Computed values

According to DFT-r2SCAN, zinc-blende SiC (3C, F-43m) containing 7.6×10²⁰ In atoms/cm³ in place of 1.56% of the C atoms (periodic dopants in the neutral charge state, lattice vectors of the r2SCAN-relaxed undoped host, spin-orbit effects omitted) (remark: not checked against measurements) has a calculated mean energy of the lowest majority-spin impurity band in the gap (above the valence band edge) of 1.14 eV, a calculated bottom of the lowest majority-spin impurity band in the gap (above the valence band edge) of 0.98 eV, a calculated top of the lowest majority-spin impurity band in the gap (above the valence band edge) of 1.63 eV, a filling of the lowest majority-spin dopant-induced band inside the gap of 100 %, a share on In of the lowest majority-spin impurity band in the gap of 31 % and a share on In's neighbors of the lowest majority-spin impurity band in the gap of 26 %. At the TASK on r2SCAN geometries level, GaN (hexagonal, P63mc) with 6.25% Ge occupancy on the N site (2.7×10²¹ cm⁻³) (periodic dopants in the neutral charge state, lattice vectors of the r2SCAN-relaxed undoped host, spin-orbit effects omitted) (remark: not checked against measurements; the valence band edge is ill-defined) shows a calculated mean energy of the lowest majority-spin impurity band in the gap (above the valence band edge) of 0.15 eV, a calculated bottom of the lowest majority-spin impurity band in the gap (above the valence band edge) of -0.53 eV, a calculated top of the lowest majority-spin impurity band in the gap (above the valence band edge) of 0.70 eV, a filling of the lowest majority-spin dopant-induced band inside the gap of 100 %, a share on Ge of the lowest majority-spin impurity band in the gap of 29 % and a share on Ge's neighbors of the lowest majority-spin impurity band in the gap of 29 %. At the LAK on r2SCAN geometries level, Mo-doped SnO2 (P42/mnm, 4.17% of Sn sites substituted, 1.1×10²¹ cm⁻³) (periodic dopants in the neutral charge state, lattice vectors of the r2SCAN-relaxed undoped host, spin-orbit effects omitted) (remark: not checked against measurements) shows a calculated mean energy of the lowest majority-spin impurity band in the gap (above the valence band edge) of 1.28 eV, a calculated bottom of the lowest majority-spin impurity band in the gap (above the valence band edge) of 1.28 eV, a calculated top of the lowest majority-spin impurity band in the gap (above the valence band edge) of 1.29 eV, a filling of the lowest majority-spin dopant-induced band inside the gap of 100 %, a share on Mo of the lowest majority-spin impurity band in the gap of 76 % and a share on Mo's neighbors of the lowest majority-spin impurity band in the gap of 9 %. According to HSE06 on r2SCAN geometries, 4H-SiC (P63mc) with Ga on 2.78% of the C sites (1.3×10²¹ cm⁻³) (periodic array of neutral dopants, site beside 4 Si (hexagonal), at the undoped r2SCAN lattice, site symmetry 3m, no spin-orbit coupling) (remark: not checked against measurements; another form is close in energy, and other methods may prefer it; the valence band edge is ill-defined) has a calculated mean energy of the lowest majority-spin impurity band in the gap (above the valence band edge) of 0.23 eV, a calculated bottom of the lowest majority-spin impurity band in the gap (above the valence band edge) of 0.08 eV, a calculated top of the lowest majority-spin impurity band in the gap (above the valence band edge) of 0.56 eV, a filling of the lowest majority-spin dopant-induced band inside the gap of 100 %, a share on Ga of the lowest majority-spin impurity band in the gap of 32 % and a share on Ga's neighbors of the lowest majority-spin impurity band in the gap of 27 %. According to TASK on r2SCAN geometries, InP (F-43m) at a substitutional C doping level of 7.3×10²⁰ cm⁻³ (In-site dopant fraction x = 3.7%) (periodic array of neutral dopants, at the undoped r2SCAN+rVV10 lattice, site symmetry 3m, no spin-orbit coupling) (remark: not checked against measurements; another form is close in energy, and other methods may prefer it) has a calculated mean energy of the lowest majority-spin impurity band in the gap (above the valence band edge) of 0.38 eV, a calculated bottom of the lowest majority-spin impurity band in the gap (above the valence band edge) of 0.24 eV, a calculated top of the lowest majority-spin impurity band in the gap (above the valence band edge) of 0.47 eV, a filling of the lowest majority-spin dopant-induced band inside the gap of 100 %, a share on C of the lowest majority-spin impurity band in the gap of 27 % and a share on C's neighbors of the lowest majority-spin impurity band in the gap of 23 %. At the DFT-r2SCAN level, a 3C-SiC crystal (F-43m) with 1.8×10²¹ indium atoms per cubic centimeter incorporated on 3.7% of its carbon sites (periodic dopants in the neutral charge state, lattice vectors of the r2SCAN-relaxed undoped host, spin-orbit effects omitted) (remark: not checked against measurements) shows a calculated mean energy of the lowest majority-spin impurity band in the gap (above the valence band edge) of 1.24 eV, a calculated bottom of the lowest majority-spin impurity band in the gap (above the valence band edge) of 0.79 eV, a calculated top of the lowest majority-spin impurity band in the gap (above the valence band edge) of 2.28 eV, a filling of the lowest majority-spin dopant-induced band inside the gap of 99 %, a share on In of the lowest majority-spin impurity band in the gap of 34 % and a share on In's neighbors of the lowest majority-spin impurity band in the gap of 29 %. According to LAK on r2SCAN geometries, beta-Ga2O3 (C2/m) containing 1.6×10²¹ molybdenum atoms per cubic centimeter in place of 4.17% of its gallium atoms (periodic neutral impurity centers, 6 O in the first coordination shell, pristine r2SCAN lattice vectors, non-SOC calculation) (remark: not checked against measurements) has a calculated mean energy of the lowest majority-spin impurity band in the gap (above the valence band edge) of 2.24 eV, a calculated bottom of the lowest majority-spin impurity band in the gap (above the valence band edge) of 2.20 eV, a calculated top of the lowest majority-spin impurity band in the gap (above the valence band edge) of 2.26 eV, a filling of the lowest majority-spin dopant-induced band inside the gap of 100 %, a share on Mo of the lowest majority-spin impurity band in the gap of 82 % and a share on Mo's neighbors of the lowest majority-spin impurity band in the gap of 9 %.